Calculated properties

[EAM (force field)] AlNi2Cu5 (C2/m): volume per atom = 12.1 Å³ per atom